Computed values

Calculations on the antipolar Pbca phase of Hf0.5Zr0.5O2 with 12.5% of the cations replaced by Al, another 6.25% by Si and 3.12% of the O atoms removed for charge compensation (zero stress, one Hf13Zr13Al4Si2O62 special quasirandom structure (SQS)) with r2SCAN+rVV10 (remark: not checked against measurements) yield a min(apc, bpc, cpc) of 4.951 Å, an intermediate edge length of the pseudocubic cell of 5.057 Å and a longest pseudocubic lattice parameter of 5.155 Å.

Calculations on the elementary step CH3OH* → CH3* + OH* on IrAl(110) with mixed Al/Ir termination with rev-vdW-DF2 (remark: not checked against measurements) yield a ΔE of reaction with adsorbates at infinite separation of -0.57 eV.

With PBEsol, we obtain for C at the Ru(0001)/β-Si3N4(0001) coincidence interface (one solute per 1.58 nm² of interface, lattice-matched at 25:3 surface cells with a 30° twist, mismatch strain of 2.6% and 2.6% taken up by Si3N4) (remark: not checked against measurements; an idealized interface, with no sites tried inside the Si3N4) a min E_seg vs. interstitial solute in bulk Ru (E_seg < 0: segregation favored) of -1.19 eV.

Calculations on tungsten substituting for hafnium (W(Hf)) in HfO2 (hafnium oxide) [P42/nmc] with HSE06 (remark: this charge state isn't settled) yield a shortest W–O bond length, q = -1 of 2.07 Å, an off-center displacement of W (charge state -1) of 0.34 Å, a shortest W–O bond length, q = -2 of 2.04 Å and an off-center displacement of W (charge state -2) of 0.46 Å.

With RPBE//rev-vdW-DF2, we obtain for PF3 adsorbed on Al/Rh-terminated RhAl(110) (remark: the same calculation in rev-vdW-DF2 missed its lab check on binding energies) a Gibbs adsorption energy within the harmonic approximation at 200 °C and 10 Pa of 0.08 eV, a Gibbs adsorption energy within the harmonic approximation at 300 °C and 10 Pa of 0.33 eV and a Gibbs adsorption energy within the harmonic approximation at 400 °C and 10 Pa of 0.58 eV.

Calculations on HfO2 in the tetragonal P42/nmc structure with La replacing 12.5% of the cations, charge-balanced by vacancies on 3.12% of the O sites (on a (001) polar-phase template at -2% epitaxial strain, in its own energetically favored orientation, one Hf28La4O62 quasirandom configuration) with PBEsol (remark: the same calculation in r2SCAN+rVV10 missed its lab check; the tetragonal cell is distorted, and is tetragonal only on average) yield a tr(ε^S)/3 (static, relative) of 30.2, a static dielectric constant ε33 along the film normal (fixed strain, 4-fold axis along the normal) of 24.0, a minimum principal static dielectric constant (clamped, constant strain) of 22.8, an intermediate principal static dielectric constant at constant strain of 27.0 and a highest principal static relative permittivity at constant strain of 40.8.

Calculations on a single Ru atom adsorbed on a pseudomorphic Au single layer on Ru(0001) with transition-state theory on RPBE with r2SCAN+rVV10's prefactor (remark: not checked against measurements; the added element's arrangement is assumed) yield a single-path hopping rate in the most favorable direction at 25 °C of 4.6e+08 s⁻¹, a single-path hopping rate in the most favorable direction at 100 °C of 2.6e+09 s⁻¹, a single-path hopping rate in the most favorable direction at 250 °C of 1.8e+10 s⁻¹ and a single-path hopping rate in the most favorable direction at 400 °C of 5.4e+10 s⁻¹.

Calculations on an O atom (in O4Ru; bonded to Ru; one of 2 alike) of reacted RuO4 (turned into CH3O4Ru (with CH3 from the slab, on Si)) on amorphous SiO2 surface at a coverage of 4.1 Si-CH3 groups per nm² (adsorbed at an areal density of 0.69/nm²) with r2SCAN ΔSCF on r2SCAN+rVV10 geometries (remark: not checked against measurements; one small patch, and a learned potential made the glass; other products may be lower; less sure, as electrons probably drifted into a level that the hole pulls down) yield a ΔBE(O 1s) vs. O bonded to Ru in RuO4(g) of -2.31 eV and a final-state relaxation contribution to the O 1s chemical shift from oxygen bonded to ruthenium in the free RuO4 molecule of -1.17 eV.